DFT results

| crystal | case | functional | remark | E_onset (O K-edge, σ = 0.25 Mb) [eV] | centroid energy of the O K-edge absorption spectrum between 528 and 548 eV [eV] | O K-edge XAS peak position (1st of 2 peaks) [eV] | O K-edge XAS peak position (peak 2 of 2) [eV] |
|---|---|---|---|---|---|---|---|
| amorphous InGaZnO4 of low density (4.75 g/cm³) | O atom (neighbours In at 2.12 Å (which has 5 O), In at 2.19 Å (5 O), In at 2.38 Å (5 O)), defect-free, quenched sample 3, 1 eV broadening, energy scale calibrated to ZnO's measured peak | r2SCAN with half a core hole | such values missed their lab check; a learned potential made the glass | 530.61 | 537.62 | 532.9 | 537.8 |